Computed values

Task: estimate the DFT-r2SCAN result for the (01-12) surface of Sc3ZnGa2 [P-3m1].
Answer: surface energy σ 1.46 J/m^2

Task: estimate the DFT-HSE06 result for Ba3S4I2 [C2/c].
Answer: calculated smallest direct band-gap energy E_g,dir 3.33 eV

Task: estimate the DFT-r2SCAN result for the full-Heusler Co₂TiSi(331) surface.
Answer: work function φ 3.88 eV

Task: estimate the r2SCAN+U+rVV10 result for NiTeO₃ [Pnma].
Answer: V/N 11.6 Å³ per atom